First-principles data

Crystal & Space group & Case & Method & Result \\
\hline
CF$_5$NS$_2$ & P-1, no. 2 & at 3 GPa & HSE06+D3 & calculated smallest direct gap 4.634 eV \\
Ni$_2$Co$_4$Fe & R3m, no. 160 & -1.5% biaxial strain in the (0001) plane & r²SCAN & magnetization M 1.58 Bohr magnetons per atom \\
Fe3Ni & Immm & at 4 GPa & PBEsol & atomic volume 10.8 Å^3/atom \\
Al$_3$Mo$_2$ & I4/mmm, no. 139 & at 6 GPa & PBEsol+DMFT & largest paramagnetic-state d-shell local moment at long times 0.100 μB; highest instantaneous on-site magnetic moment of the d electrons 1.734 μB; quasiparticle mass enhancement 1.105 \\
KBeP & P63/mmc & - & MACE-MPA-0 (machine-learned potential) & atomic volume 21.4 Å^3/atom \\
Cr$_3$Mo$_3$W$_6$C$_7$N$_5$ & P1, no. 1 & +0.5% biaxial strain in the (001) plane & r²SCAN & atomic volume 9.8 Å^3/atom \\
InLuCl$_6$ & C2, no. 5 & - & PET-MAD-S 1.6+D3(BJ) (machine-learned potential) & energy relative to the ordered C2/c structure 1.707 meV/atom \\
Mg2SeS & Pmc21 & - & PBEsol & median optical transition energy E$_{med}$ 6.305 eV \\